Formula  Symmetry  System  Theory  Remark  Result
corundum (aluminium oxide)  -  Zn replacing Al, charge +1, spin 1, about C3 symmetry, nucleus: O with 3 Al at 1.90 to 1.99 Å and 1 Zn at 2.08 Å, with the most spin, mean of 3 alike  r2SCAN on HSE06 geometries  -  C$_{Q}$(¹⁷O) -4.96 MHz; Voronoi spin population of the atom 0.290 electrons
a shorted capacitor of polar (Pca21) HfO2 (001) between W(110) electrodes  -  6 cation planes thick, bcc W strained to fit the film, abrupt single-domain model, polarization counted from cubic fluorite  r2SCAN+rVV10  not checked against measurements  minimum principal strain of the electrode matched to the film (tensile positive) -0.1 %; electrode ε$_{1}$ (higher principal value, matched to film, tensile +) 1.7 %
cubic nickel monoaluminide  #221  random distribution of Al on the Ni sublattice, 12% of Ni sites, equivalent to 6.1 per 100 total lattice sites, no thermal vibrations, isotropic average  PBEsol + Kubo-Greenwood  not checked against measurements  electrical resistivity in the T → 0 limit 14.0 uOhm cm; residual resistivity per unit defect concentration 2.3 μΩ cm per % of sites
P21/c Hf$_{0.5}$Zr$_{0.5}$O$_{2}$ with 3.12% of the cations replaced by Ba, charge-balanced by O vacancies at 1.56% site concentration  -  lattice-matched to the polar phase's (111) plane under -1% biaxial strain, own minimum-energy orientation, cation disorder from a single Zr$_{16}$Hf$_{15}$BaO$_{63}$ SQS  r2SCAN  not checked against measurements; the monoclinic phase is strongly distorted  average low-frequency dielectric constant at constant strain 24.8; static out-of-plane κ at fixed strain, long axis ≈55° and twofold axis ≈55° from the film normal, normal within its acute angle 22.8; average high-frequency dielectric constant ε$_{∞}$ 4.67; smallest principal value of ε$_{r}$^S (static) 17.6; intermediate principal low-frequency dielectric constant at constant strain, ionic plus electronic 23.8; greatest principal value of the static relative permittivity tensor at zero strain change 33.0
SiO2 on Si0.5Ge0.5(001) strained to Si  -  mean line of the regular O atoms inside the amorphous SiO2 in a stack  HSE06 ΔSCF  one small model of the interface; the alloy is an ordered stand-in  oxygen 1s core-electron binding energy (ref. Si$_{0.5}$Ge$_{0.5}$ VBM, single-line experimental calibration) 532.85 eV
reaction HCl* → Cl* + H* on Mo/N-terminated β-Mo2N(001)  -  -  optB88-vdW//rev-vdW-DF2  the same calculation in rev-vdW-DF2 missed its lab check  activation barrier relative to the adsorbed reactant 0.08 eV; apparent activation energy relative to the gas-phase reactant -0.39 eV
low-density amorphous InGaZnO$_{4}$ (5.24 g/cm³)  -  O atom (neighbours Zn at 1.90 Å (which has 4 O), In at 2.08 Å (4 O), In at 2.18 Å (5 O); 2.62 Å from the defect) at interstitial H (charge -1; as H on metal; nearest metals In at 1.9 Å, In at 2.1 Å, Ga at 3.1 Å, Ga at 3.1 Å and Zn at 3.4 Å)  r2SCAN  not checked against measurements; a learned potential made the glass; usually not the lowest form at this charge; without the cell's charged background, about 0.2 eV higher per unit of positive charge; with the core hole its sign may differ  initial-state O 1s core-level shift (CLS) from the mean O binding energy in the defect-free film -0.89 eV; ΔE$_{B}$(O 1s, initial state) with respect to the same site in the defect-free cell -0.64 eV
V_O + N near the interface of a-Al$_{2}$O$_{3}$ on a-In$_{3}$GaZn$_{2}$O$_{8}$  -  6.7 Å from interface 2 on the amorphous In$_{3}$GaZn$_{2}$O$_{8}$ side  HISS  one site in one model; the defect moves or rebonds away from this site; a lower structure may be missing; includes a wider rearrangement of the stack; an unsure charge correction; not checked against measurements  passivation reaction energy at the midgap Fermi level of amorphous In$_{3}$GaZn$_{2}$O$_{8}$, chemical potential set by N$_{2}$ molecules (negative if exothermic) 2.69 eV; passivation energy relative to NH$_{3}$ less 3/2 H$_{2}$, E$_{F}$ at midgap of amorphous In$_{3}$GaZn$_{2}$O$_{8}$ (negative if exothermic) 3.92 eV
CH$_{3}$C(CH$_{2}$)C(C)CH$_{2}$* + O* -> CH$_{2}$C(C)C(CH$_{2}$)CH$_{2}$* + OH* on Ru (10$\bar{1}$5)  -  -  r2SCAN+rVV10//rev-vdW-DF2  the same calculation in rev-vdW-DF2 missed its lab check; the barrier may be too low, as DFT didn't follow the whole path  ΔE‡ from the separately adsorbed reactants 1.76 eV
monoclinic HfO2  P21/c  interstitial Mo, charge -1, spin 1/2, about C1 symmetry, nucleus: O with 3 Hf at 2.12 to 2.17 Å and 1 Mo at 2.14 Å, 2.14 Å from the atom with the most spin  r2SCAN on HSE06 geometries  -  C$_{Q}$(¹⁷O) 2.08 MHz; Voronoi spin population of the atom 0.043 electrons
cubic gallium(III) arsenide  -  Mn replacing Ga, defect charge -1, spin moment 5 μ$_{B}$, concentration 1·10²⁰ cm⁻³, neglecting scattering by free electrons and holes  HSE06 (partly with r2SCAN force constants) + T-matrix and Boltzmann transport  the same calculation in r2SCAN missed its lab check on dopants that give free carriers; the defect's scattering is probably a little low; leaves out scattering by the defect's spin or reorientation  mean phonon-defect scattering rate at 0.5 THz (force-constant perturbation only) 0.025 ns⁻¹; mean phonon-defect scattering rate at 1 THz (force-constant perturbation only) 0.52 ns⁻¹; mean phonon-defect scattering rate at 1.5 THz (force-constant perturbation only) 5.9 ns⁻¹; mean phonon-defect scattering rate at 2 THz (force-constant perturbation only) 62 ns⁻¹; mean phonon-defect scattering rate at 3 THz (force-constant perturbation only) 32 ns⁻¹; mean phonon-defect scattering rate at 4 THz (force-constant perturbation only) 2.1 ns⁻¹
aqueous cleavage of the Si-O bond of Si(C2H5)(OH)2-OSiH3 (a cluster model of a low-k film or a silane's monolayer) by HF2⁻  -  3 added explicit waters, c(etchant) = 1 mol/L, along the associative path  ωB97M-V/SMD//B3LYP-D4  this method missed its lab check; the change with temperature is unreliable; a lower path may exist  overall free-energy barrier ΔG‡ (80 °C, largest climb from the reactants or any earlier minimum) 73.0 kJ mol⁻¹; log10 of the Eyring rate constant per bond (s⁻¹) at 80 °C and 1 M etchant 2.1
gaseous Zr(iPr)Cl3⁻  -  doublet, anion of: trichloro(isopropyl)zirconium  ωB97X-D3(BJ)  -  ZPE 2.577 eV
alpha-quartz silicon dioxide  -  C replacing Si adjacent to a Si vacancy, charge -3, spin 1/2, about C1 symmetry, nucleus: O with 1 Si at 1.58 Å, 2.26 Å from the atom with the most spin  PBEsol on HSE06 geometries  HSE06, which gave the structure, may spread the hole too far  ¹⁷O hyperfine coupling (A$_{xx}$ + A$_{yy}$ + A$_{zz}$)/3 -113 MHz; b(¹⁷O) in A∥ = a + 2b -56.5 MHz; C$_{Q}$(¹⁷O) -5.85 MHz; Voronoi spin population of the atom 0.380 electrons
acac(ads) + CH$_{3}$OH(ads) → Hacac(ads) + CH$_{3}$O(ads) on Pt(111)  -  Hacac: acetylacetone (enol), acac: acetylacetonate  rev-vdW-DF2  this method missed its lab check; the top lies below the separated reactants or products  ΔE‡ from the separately adsorbed reactants 0.19 eV
the aqueous cleavage of the Si-O bond of Si(C3H7)(OH)2-OSiH3 (a cluster model of a low-k film or a silane's monolayer) by HF  -  3 further explicit waters, etchant at 1 mol/L, associative path  ωB97M-V/C-PCM//B3LYP-D4  this method missed its lab check  overall free-energy barrier ΔG‡ (25 °C, largest climb from the reactants or any earlier minimum) 74.1 kJ mol⁻¹; log10 of the Eyring rate constant per bond (s⁻¹) at 25 °C and 1 M etchant -0.2